DFT results

gas-phase dissociative ionization e⁻ + c-C4F8O → C4F7O (SMILES F[C]1OC(F)(F)C(F)(F)C1(F)F) + F⁺ + 2 e⁻, parent molecule: octafluorotetrahydrofuran / PBE0-D3(BJ)//ωB97X-D3(BJ) / thermochemical threshold energy at 0 K 22.44 eV
amorphous Al2O3 with 7.2×10¹⁴ OH/cm², inhibitor layer of imidazole (bound by imidazole → imidazole*), slab cell with a surface area of 1.11 nm² / r2SCAN+rVV10 (remark: this method missed its lab check on layers' densities and losses; one patch of a glass that a learned potential made; the slab has a lower form) / reaction energy per added molecule (from 0 to 0.9 per nm²) -1.55 eV
4H-carborundum, Cd_Si, 4H host, defect with net charge -2 on the hexagonal silicon lattice site / r²SCAN / on-site force constant of Cd (softest direction) 15.9 eV/Å² / on-site force constant of Cd (intermediate direction) 16.2 eV/Å² / on-site force constant of Cd (stiffest direction) 16.2 eV/Å²
beta-trisilicon tetranitride, Si_N, charge +2, spin 1/2, on the N site with 3 Si at a mean 1.73 Å, about C1 symmetry, nucleus: Si with 4 N at 1.71 to 1.87 Å, 2.91 Å from the atom with the most spin / r2SCAN on HSE06 geometries / net spin on the atom (in its Voronoi cell) 0.005 electrons
Al substituting for Ti at the (011) twin boundary in C54 TiSi2, one solute atom per 1.13 nm², with a the shortest axis and c the longest / PBEsol (remark: not checked against measurements; the fracture surfaces are metastable) / Rice-Wang change in the work of separation per solute atom (negative if embrittling) (solute at its most stable site on either fracture surface) -1.94 eV
fluorinated (-111)-oriented slab of monoclinic ZrO2 with 18.0 × 10¹⁴ fluorine atoms per cm², ligand transfer F* + Sn(acac)2 → acac* + SnF(acac), which hands acac to a top Zr atom (originally bonded to 5 F and 3 O), A = 1.33 nm² per surface cell / HSE06-D3(BJ)//r2SCAN+rVV10 (remark: r2SCAN+rVV10 missed its lab check on barriers; a lower path may exist; the saddle covers only part of the step; the starting site has a lower form; the surface is metastable, as it has a lower form) / activation barrier (from the adsorbed state) 0.23 eV / transition-state energy (relative to the separated reactants) -0.73 eV / reverse barrier (from the adsorbed products) 1.44 eV / overall barrier (largest rise from any state to a later one, desorption included) 1.40 eV
Si(100)-(2×1), with one H on each dimer atom, O atom (in C5H13O2Si; bonded to C and Si; one of 2 alike) of the adsorbed product of the step Si-H* + Si(nPr)(OMe)3 → Si-Si(nPr)(OMe)2* + MeOH, coverage 0.85 per nm² / HSE06 ΔSCF on r2SCAN+rVV10 geometries (remark: not checked against measurements; the product may have lower forms) / core-level O 1s binding-energy shift (relative to O bonded to C and Si in gaseous Si(nPr)(OMe)3) -1.15 eV
OSG network (SiCOH) of composition Si22C22O33H66 with as many CH3 groups as silicon atoms, reaction Si-CH3 + H2O → Si-OH + CH4 of one molecule with one Si-CH3 bond, at one 1.83 Å bond picked for a low product, with the attacked Si bonded to 3 O and 1 C, and the leaving C to 3 H and 1 Si at angles of 108°, 111° and 113° to the bond, in the product / r2SCAN+rVV10 (remark: the glass is a bond-switching model) / Bader charge of the attacked Si 3.26 e / Bader charge of the molecule's O -1.46 e